Simulation summary

According to r2SCAN, heavily doped InGaZnO4 (R3m) in which 3.1×10²¹ antimony atoms per cm³ replace 25% of the zinc atoms (crystal with Ga and Zn in separate layers, periodic array of neutral dopants, at the undoped r2SCAN lattice, site symmetry 1, no spin-orbit coupling) (remark: the same calculation in HSE06 missed its lab check; the host is distorted throughout the cell; another form is close in energy, and other methods may prefer it) has an electron Drude effective mass of 0.792 mₑ and a Drude plasma frequency of 2.31 eV.
According to LAK on r2SCAN geometries, AlAs (F-43m) with Si on 6.25% of the Al sites (1.4×10²¹ cm⁻³) (periodic array of neutral dopants, at the undoped r2SCAN lattice, no spin-orbit coupling) (remark: the same calculation in HSE06 missed its lab check) has an electron Drude effective mass of 0.535 mₑ and a Drude plasma frequency of 1.88 eV.
At the r2SCAN level, CdTe (F-43m) with Cl on 3.12% of the Te sites (4.5×10²⁰ cm⁻³) (periodic array of neutral dopants, at the undoped r2SCAN+rVV10 lattice, no spin-orbit coupling) (remark: the same calculation in HSE06 missed its lab check; the sampled k-points may miss some valleys) shows an electron Drude effective mass of 0.386 mₑ and a Drude plasma frequency of 1.27 eV.
According to r2SCAN, heavily doped InGaZnO4 (R3m) in which 1.4×10²¹ phosphorus atoms per cm³ replace 11.1% of the zinc atoms (crystal with Ga and Zn in separate layers, periodic array of neutral dopants, at the undoped r2SCAN lattice, site symmetry m, no spin-orbit coupling) (remark: the same calculation in HSE06 missed its lab check; the host is distorted throughout the cell; another form is close in energy, and other methods may prefer it) has an electron Drude effective mass of 0.520 mₑ and a Drude plasma frequency of 1.90 eV.
At the LAK on r2SCAN+rVV10 geometries level, hexagonal 2H-WSe2 (P63/mmc) with Se sites 1% occupied by Cl (3.2×10²⁰ dopants/cm³) (bulk layered crystal, periodic array of neutral dopants, at the undoped r2SCAN+rVV10 lattice, no spin-orbit coupling) (remark: the same calculation in HSE06 missed its lab check) shows an electron Drude effective mass of 0.647 mₑ and a Drude plasma frequency of 0.829 eV.
According to LAK on r2SCAN geometries, Tl-doped InGaZnO4 (R3m, 6.25% of Zn sites, 7.7×10²⁰ cm⁻³) (crystal with Ga and Zn in separate layers, periodic array of neutral dopants, at the undoped r2SCAN lattice, no spin-orbit coupling) (remark: the same calculation in HSE06 missed its lab check; the mass is rough, as the band is strongly mixed) has an electron Drude effective mass of 0.449 mₑ and a Drude plasma frequency of 1.53 eV.